{"formula": "FeNiP", "sg": "P-62m, No. 189", "xc": "r²SCAN", "E_form [eV per atom]": -0.42}
{"formula": "V-phase Sc2AlSi2", "xc": "PBEsol", "modulus of rigidity (G) [GPa]": 80, "modulus of elasticity in tension [GPa]": 192}